Simulation summary

compound  space group  case  functional  remark  result
monoclinic TaW7  C2/m, no. 12  -  DFT (PBE)  -  N(E) within ~0.2 eV of EF 0.384 states/eV per atom
trigonal WNbS2Se2  P3m1, no. 156  -  PBE+D3(BJ)  -  N(E) within ~0.2 eV of EF 0.460 states/eV per atom
rhombohedral ZrTi2MoN4  R3m, no. 160  -  DFT (PBEsol)  -  N(E) within ~0.2 eV of EF 0.470 states/eV per atom
rock-salt ZrN  Fm-3m  +0.8% biaxial strain in the (001) plane  DFT (LDA)  -  N(E) within ~0.2 eV of EF 0.333 states/eV per atom; ⟨vF⟩ 10.14 10⁵ m/s
orthorhombic Nb2CuAl  Pmmm, no. 47  -  rev-vdW-DF2  -  N(E) within ~0.2 eV of EF 0.665 states/eV per atom; ⟨vF⟩ 3.830 10⁵ m/s
cubic Laves phase ZrMo2  -  -  LDA (VWN)  -  N(E) within ~0.2 eV of EF 0.573 states/eV per atom
Pb2TiRuO6  Pmm2  -0.8% biaxial strain in the (001) plane  DFT (PBE)  doubtful: the k-mesh, or the interpolation on it, may be too coarse  N(E) within ~0.2 eV of EF 0.363 states/eV per atom; electron spin polarization in an energy window around EF 18.87 %
β-Sn  I41/amd  -  LAK  -  N(E) within ~0.2 eV of EF 0.474 states/eV per atom; ⟨vF⟩ 12.76 10⁵ m/s; free-carrier plasma energy averaged over all directions 8.623 eV; ab-plane unscreened plasma frequency 8.916 eV; unscreened plasma frequency along c 8.004 eV; directionally averaged resistivity–mean free path product 9.132 10⁻¹⁶ Ω m²
tetragonal WTiO4  I-4m2, no. 119  under biaxial strain of +2% in the (001) plane, other dimensions fixed  DFT (PBE)  -  N(E) within ~0.2 eV of EF 0.425 states/eV per atom; E_strain 17.48 meV/atom; mean biaxial stress (tension positive) 11.64 GPa
tetragonal Ba2Mn3As2O2  I-4m2, no. 119  -  revPBE  -  N(E) within ~0.2 eV of EF 0.329 states/eV per atom; maximum local spin moment 4.078 μB
VSe2  -  ultrathin sheet  DFT (PBEsol)  -  N(E) within ~0.2 eV of EF 0.553 states/eV per atom; electron spin polarization in an energy window around EF -10.46 %
orthorhombic VNbSe4  Cmmm, no. 65  (001) plane strained biaxially by +2%  DFT (PBE)  -  N(E) within ~0.2 eV of EF 0.743 states/eV per atom; electron spin polarization in an energy window around EF 16.56 %; maximum local spin moment 0.683 μB
monoclinic ordered HfVSi1.5Ge0.5  Pm, no. 6  (001) plane strained biaxially by +2.4%  revPBE  -  N(E) within ~0.2 eV of EF 0.604 states/eV per atom
cubic ordered Zr0.75Ti0.25N  Pm-3m, no. 221  -  SCAN  -  N(E) within ~0.2 eV of EF 0.386 states/eV per atom
tetragonal LuTaPtZn  P4mm, no. 99  -  LAK  -  N(E) within ~0.2 eV of EF 0.613 states/eV per atom; ⟨vF⟩ 4.124 10⁵ m/s
VWSe4  P-6m2  on the lattice of TaWSe4  PBE+D3(BJ)  -  N(E) within ~0.2 eV of EF 0.223 states/eV per atom; electron spin polarization in an energy window around EF -41.54 %; maximum local spin moment 0.899 μB
tetragonal ScAu2  I4/mmm, no. 139  -  rSCAN  -  N(E) within ~0.2 eV of EF 0.327 states/eV per atom; ⟨vF⟩ 6.123 10⁵ m/s
Pt2Ru2GeSi3  Pm  -1.5% biaxial strain in the (001) plane  DFT (PBEsol)  doubtful  N(E) within ~0.2 eV of EF 0.108 states/eV per atom
monoclinic AgCuAl2  Cm, no. 8  -0.8% [001] uniaxial strain  vdW-DF  -  N(E) within ~0.2 eV of EF 0.331 states/eV per atom; ⟨vF⟩ 10.27 10⁵ m/s
Al3NSb2  P3m1  -  DFT (r2SCAN)  -  N(E) within ~0.2 eV of EF 0.155 states/eV per atom
tetragonal ZrCd2  I4/mmm, no. 139  constrained to the ZrAg2 lattice  LDA+SOC  -  N(E) within ~0.2 eV of EF 1.150 states/eV per atom; ⟨vF⟩ 3.041 10⁵ m/s
A15 Nb3Si  Pm-3n, no. 223  at p = 8 GPa  rSCAN  -  N(E) within ~0.2 eV of EF 1.209 states/eV per atom
monoclinic CuIn2Sn2  C2/c, no. 15  -4.5% strain along the [010] axis, no transverse cell relaxation  DFT (PBE)  doubtful: the k-mesh, or the interpolation on it, may be too coarse  N(E) within ~0.2 eV of EF 0.424 states/eV per atom
hexagonal HfSeTe  P-6m2, no. 187  under biaxial strain of -1.5% in the (0001) plane, other dimensions fixed  DFT (LDA)  -  N(E) within ~0.2 eV of EF 0.392 states/eV per atom; E_strain 4.564 meV/atom; mean biaxial stress (tension positive) -2.051 GPa